DFT results

Task: estimate the r2SCAN+rVV10 result for K2CuVTe4 in #70.
Answer: average QTAIM charge of K 0.82 e, average QTAIM charge of Cu 0.18 e, average QTAIM charge of V 1.15 e and average QTAIM charge of Te -0.74 e